Simulation summary

crystal & symmetry & system & theory & remark & result \\
\hline
MnPdSrGe$_2$ & I$\bar{4}$m2 & - & HISS & - & net moment 0.78 μB/atom \\
Zn$_2$Mg$_3$Sr$_4$ & C2/m & (110) facet, 17.0 Å thin film & HSE06 & doubtful: it includes the strain energy of another functional's geometry & surface energy 0.62 J/m2 \\
FeLaBaO$_4$ & I4mm & (100) facet, 7.5 Å thin film & HSE06 & - & calculated band gap 2.28 eV \\
Ga$_2$TeS & - & Sn atom occupying a Ga lattice site (next to 1 Ga and 3 Te) in a sheet, on 1 of 18 sublattice sites & PBEsol & doubtful & net spin moment of the cell 0.481 μB; largest spin moment on one atom 0.046 μB \\
tetragonal zircon BiVO4 & I41/amd & - & RS-DDH & - & calculated widest gap near the Fermi level 4.027 eV; calculated gap between filled and empty levels 4.027 eV \\
PbAt$_2$ & P6$_3$mc & freestanding sheet, N = 2 layers & SCAN & - & mean electron mass 0.19 m_e \\
Na5AsO4Te & P4/nmm & - & PBEsol & - & mean electronic relative permittivity 3.129; long-wavelength refractive index (mean over directions) 1.769; birefringence (extraordinary less ordinary index) 0.003 \\
CmCl$_3$ & P6$_3$/m & (10$\bar{1}$0) facet, 19.1 Å thin film & PBEsol & - & net moment 1.75 μB/atom \\
IrCaO$_4$ & P2$_1$/c & (010) facet, 7.7 Å thin film & r²SCAN & - & surface energy 0.79 J/m2 \\
GaZn$_2$La$_3$ & Cmmm & neutral La vacancy (next to 4 Ga and 4 Zn), 24-atom simulation cell & MVS & - & density of states within about 0.4 eV of the Fermi level 0.911 states/eV per atom \\
GaAuCr$_4$C$_2$ & P$\bar{6}$m2 & - & r²SCAN & - & lowest optical phonon at the zone centre (negative if imaginary) 59.42 cm⁻¹ \\
SnZrHf$_2$S$_8$ & C2/m & freestanding sheet, 1-layer slab & HSE12 & - & calculated band gap 2.13 eV \\
Pd$_2$PtY$_3$Mg$_3$ & P$\bar{6}$2m & (10$\bar{1}$0) facet, 12.6 Å thin film & WC & - & calculated band gap 0.00 eV \\
SnCuSb & P3m1 & (11$\bar{2}$0) facet, 4.0 Å thin film & HSE06 & doubtful: it includes the strain energy of another functional's geometry & surface energy 0.38 J/m2 \\
RuNbZrC & P$\bar{6}$m2 & (11$\bar{2}$0) facet, 7.8 Å thin film & r²SCAN & - & surface energy 2.19 J/m2 \\
Sn$_{12}$CuAu$_6$ & R$\bar{3}$ & (10$\bar{1}$1) facet, 7.7 Å thin film & TM & - & density of states within about 0.2 eV of the Fermi level 0.413 states/eV per atom \\
Cs$_2$Sb$_2$Al$_2$O$_7$ & P$\bar{3}$m1 & Ba atom occupying a Cs lattice site, on 1 of 6 sublattice sites & TASK & - & largest spin moment on one atom 0.049 μB \\
Sn$_3$NbS$_8$ & C2/m & freestanding sheet, N = 2 layers & r²SCAN+D3(BJ) & doubtful: the cells may differ in a second way, such as a distortion that only some of them made, so their differences needn't come from the stated change & density of states within about 0.2 eV of the Fermi level 0.177 states/eV per atom \\
Cu$_4$Ag$_2$Pt & R3m & (11$\bar{2}$0) facet, 4.1 Å thin film & N12 & - & calculated band gap 0.00 eV \\
Cr$_2$In$_3$ScO$_{12}$ & Amm2 & - & GW (G₀W₀@r²SCAN) & - & onset of strong absorption (10 per μm) 4.312 eV; reflectance at 589 nm 14.47 %; refractive index at 589 nm 2.228; extinction coefficient at 589 nm 0.000; refractive index at 193 nm 2.290; extinction coefficient at 193 nm 1.216 \\
Al$_4$RuSc$_5$ & P4/mmm & (110) facet, 4.7 Å thin film & r²SCAN & - & calculated band gap 0.00 eV \\
NiRb$_2$F$_5$ & P4/mmm & neutral Rb vacancy, 32-atom simulation cell & PBEsol & doubtful: the k-mesh, or the interpolation on it, may be too coarse & spin polarisation near the Fermi level -7.35 %; net spin moment of the cell 0.358 μB; largest spin moment on one atom 0.075 μB \\
In$_3$Hf$_{12}$Mg & P4/mmm & - & rev-vdW-DF2 & - & density of states within about 0.4 eV of the Fermi level 0.861 states/eV per atom \\
Mg$_5$SSe$_4$ & Imm2 & - & PET-MAD-S 1.6 (machine-learned potential) & - & energy of formation -1.51 eV/atom \\
InZnHf$_2$ & P4/mmm & (110) facet, 4.3 Å thin film & MS-PBEl & - & density of states within about 0.2 eV of the Fermi level 1.643 states/eV per atom \\
Co$_2$RuW & P4/mmm & neutral B interstitial, 32-atom cell, chemical potentials of the pure elements & PBEsol & - & defect formation energy -0.28 eV \\
Ru$_2$Si & - & (010) surface slab, t ≈ 8 Å, outermost Ru atoms replaced with Co & HSE06 & doubtful & work function 4.33 eV \\
ZnLiRbO$_2$ & C2/m & - & SevenNet-0 (machine-learned potential) & - & lowest optical phonon at the zone centre (negative if imaginary) 43.93 cm⁻¹ \\
Ti$_5$Se$_4$ & I4/m & Ni atom occupying a Ti lattice site (12-fold site), on 1 of 15 sublattice sites & LDA & doubtful: it includes the strain energy of another functional's geometry & substitution energy 0.89 eV \\
CrCaF$_5$ & C2/m & Mn atom occupying a Cr lattice site (site 1 of 2), on 1 of 4 sublattice sites & HSE06 & doubtful: it includes the strain energy of another functional's geometry & substitution energy 1.34 eV \\
anticotunnite Mg$_2$Si & - & (010) facet, 8.3 Å thin film & r²SCAN & - & density of states within about 0.2 eV of the Fermi level 0.060 states/eV per atom \\
SnRuLi$_2$O$_6$ & Pnn2 & (100) facet, 9.8 Å thin film & optPBE-vdW & - & calculated band gap 0.00 eV \\